DFT results

[r2SCAN meta-GGA] Ru substituting for Si at the coincidence interface of Si-terminated CoSi2(111) with β-Si3N4(0001), one solute atom per 0.49 nm², matched at 4:1 surface cells, rotated by 0°, Si3N4 strained by -1.2% and -1.2% (remark: not checked against measurements; an idealized interface, with no sites tried inside the Si3N4; depends on the coverage, as the cell is narrow; the fracture surfaces are metastable): free-surface segregation energy from a substitutional site in bulk CoSi2 (negative if bound) (solute on the CoSi2 fracture surface) = -0.71 eV